{"formula": "an O vacancy near the interface of SiO2 on 4H-SiC(11-20)", "case": "3.9 Å into the amorphous SiO2 from interface 1, at a site bonded to 2 Si, Fermi level at the VBM of 4H-SiC, against O2 molecules", "xc": "r²SCAN", "remark": "one site in one model; not checked against measurements", "E^f (q = +1) [eV]": 7.47, "E^f (q = 0) [eV]": 5.66}
{"formula": "TiI2/TiSi(210) (Si termination, lattice parameters b < c < a)", "xc": "rev-vdW-DF2", "remark": "this method missed its lab check", "formation energy referenced to solid Ti and gas-phase HI and H2 [eV]": -4.05}
{"formula": "CHCHCHCHCHCO(ads) on Rh(111)", "xc": "rev-vdW-DF2", "remark": "this method missed its lab check", "ΔE_form with CH4, H2O and H2 gases as the energy reference [eV]": 5.29}
{"formula": "SiH adsorbed on Mo(110) already carrying 10.7 F adatoms per square nanometre", "case": "surface cell area 1.12 nm²", "xc": "r2SCAN+rVV10//rev-vdW-DF2", "remark": "the same calculation in rev-vdW-DF2 missed its lab check on clean surfaces; the layer rearranges into a higher form than its reference, and a lower one may exist; the layer has a lower arrangement that the search missed", "formation energy relative to SiH4(g) and H2(g) [eV]": -1.17, "change in E_ads with respect to the pristine surface (positive = less strongly bound) [eV]": 0.45}